DFT results

According to SCAN, Cs(K) in defect pyrochlore potassium niobate (1 out of 8) (remark: doubtful: it includes the strain energy of another functional's geometry) has a ΔE_sub of 0.42 eV.
According to r2SCAN, Cl(O) (site 3 of 3) in tetragonal KBa3Nb4O12 (space group P4/mmm, No. 123) (1 out of 24) has a ΔE_sub of 4.48 eV.
At the HSE06 level, Hf(Zr) in rhombohedral Y3ZrO (space group R-3m, No. 166) (1 out of 7) (remark: doubtful: it includes the strain energy of another functional's geometry) shows a ΔE_sub of 0.17 eV.
At the PET-OMat-S (machine-learned potential) level, Si substituting for C (4-fold site) in Al6C3N2 (space group R-3m) (1 in 12) shows a ΔE_sub of 3.62 eV.
According to HSE06, Cd(In) (11-fold site) in tetragonal CaPtIn5 (space group P4/mmm, No. 123) (1 out of 20) has a ΔE_sub of 0.08 eV.
At the HSE06 level, Li(Nb) in Cr3Si-type Nb3Pt (1 out of 24) (remark: doubtful: it includes the strain energy of another functional's geometry) shows a ΔE_sub of 0.73 eV.
According to vdW-DF, Hf(Bi) in rhombohedral Ca2BiSbO6 (space group R3, No. 146) (1 out of 4) (remark: doubtful: it includes the strain energy of another functional's geometry) has a ΔE_sub of -6.03 eV.
According to MACE-MPA-0 (machine-learned potential), Al(Pb) (site 4 of 4) in triclinic Pb7STe6 (space group P-1, No. 2) (1 out of 14) has a ΔE_sub of -0.03 eV.
According to PBEsol, Zn(Ag) (site 3 of 4) in monoclinic Au5Ag4In6 (space group Cm, No. 8) (1 out of 12) has a ΔE_sub of -0.51 eV.
At the LDA level, Si(P) in tetragonal copper thiophosphate (Cu3PS4) (space group I-42m, No. 121) (1 out of 4) (remark: doubtful: it includes the strain energy of another functional's geometry) shows a ΔE_sub of -1.20 eV.
According to PET-OMat-S (machine-learned potential), Mn substituting for Cd (site 5 of 5) in Cd8Se3Te5 (space group Cm) (1 in 16) has a ΔE_sub of 0.57 eV.
At the mBEEF level, Mo(V) in L12 VCo3 (1 out of 8) shows a ΔE_sub of 0.88 eV.
According to r²SCAN+rVV10, Ag substituting for Ta in Ta2GaC MAX phase (space group P63/mmc) (1 in 16) has a ΔE_sub of 3.21 eV.
At the PBEsol level, Ru substituting for Rh (next to 8 Rh and 4 V) in VRh6Ga (space group P4/mmm) (1 in 24) shows a ΔE_sub of 0.41 eV.
At the LDA level, Y(Sn) in stannite CZTSe (1 out of 4) (remark: doubtful: it includes the strain energy of another functional's geometry) shows a ΔE_sub of -2.44 eV.
At the HSE06 level, Au(Hg) in monoclinic HgZn2Se3 (space group Cc, No. 9) (1 out of 6) shows a ΔE_sub of 1.69 eV.
According to PET-OMat-S (machine-learned potential), Pb(In) in trigonal Hf4In2BN (space group P-3m1, No. 164) (1 out of 8) has a ΔE_sub of 0.22 eV.
According to HSE06, Ru(Ti) (6-fold site) in epsilon-titanium monoxide (1 out of 18) (remark: doubtful: the cell isn't fully relaxed) has a ΔE_sub of 5.04 eV.
According to r2SCAN, Ni(Li) in monoclinic lithium cuprate (Li2CuO2) (space group C2/m, No. 12) (1 out of 12) has a ΔE_sub of 3.14 eV.
According to r²SCAN+D3(BJ), Zn substituting for Ag (next to 5 Ag and 7 Pt) in Pt7Ag5 (space group P2/m) (1 in 10) has a ΔE_sub of -1.01 eV.
According to PBEsol, Nb(Ga) (site 2 of 2) in β-gallium(III) selenide (1 out of 12) has a ΔE_sub of 1.49 eV.
At the PBEsol level, Co substituting for Fe in D019 Fe3Ga (space group P63/mmc) (1 in 18) shows a ΔE_sub of -0.06 eV.
At the HSE06 level, Sn(Sb) in monoclinic Y4SbAsSe2 (space group P2/m, No. 10) (1 out of 4) shows a ΔE_sub of 0.92 eV.
According to r2SCAN, As(Ge) in trigonal CaPtGe (space group P31m, No. 157) (1 out of 9) has a ΔE_sub of -0.25 eV.
At the r2SCAN level, Ge substituting for P (next to 3 Al and 1 Ga) in Ga5Al3N6P2 (space group Cm) (1 in 4) (remark: doubtful) shows a ΔE_sub of 2.66 eV.
According to r2SCAN, As(Mn) in AlB2-type manganese diboride (space group P6/mmm, No. 191) (1 out of 8) (remark: not the ground state) has a ΔE_sub of 4.74 eV.
At the PBEsol level, Ir(Ti) in ilmenite magnesium titanate (1 out of 8) shows a ΔE_sub of 8.30 eV.
According to WC, Bi(Ti) in cubic titanium trialuminide (1 out of 8) (remark: doubtful: it includes the strain energy of another functional's geometry) has a ΔE_sub of 4.12 eV.
At the HSE06 level, W(Mo) (site 2 of 2) in hexagonal K2Mo3As3 (space group P-6m2, No. 187) (1 out of 12) (remark: doubtful: the cell isn't fully relaxed) shows a ΔE_sub of 0.36 eV.
According to LDA, Al(Pt) (next to 12 Pt) in cubic Pt7Pd (space group Fm-3m, No. 225) (1 out of 28) (remark: doubtful: it includes the strain energy of another functional's geometry) has a ΔE_sub of -2.95 eV.
According to r2SCAN, S(O) in monoclinic KBa2BiO (space group P2/m, No. 10) (1 out of 6) has a ΔE_sub of 1.54 eV.
According to PET-OMat-S (machine-learned potential), Hf(Sc) in hexagonal ScCu3Ga2 (space group P63/mmc, No. 194) (1 out of 6) has a ΔE_sub of 0.39 eV.